r²SCAN+rVV10 run on HF adsorbed on bare C54-TiSi2(001), coverage 0.64 per nm², intact (remark: the thin slab distorts; the surface is metastable, as it has a lower form) finished: shortest adsorbate–surface F–Ti distance = 2.19 Å, largest-magnitude change in F-H bond length on adsorption (signed) = 0.061 Å
rev-vdW-DF2 run on CH3F/TiN(100) with mixed N/Ti termination finished: shortest F-Ti distance (adsorbate F, surface Ti) = 2.37 Å, d(C–H) in the adsorbate = 1.10 Å, d(C–F) in the adsorbate = 1.42 Å
rev-vdW-DF2 run on atomic F adsorbed on bare Ti(0001), coverage 0.84 per nm² (remark: the program warned about an electronic state) finished: shortest adsorbate–surface F–Ti distance = 2.09 Å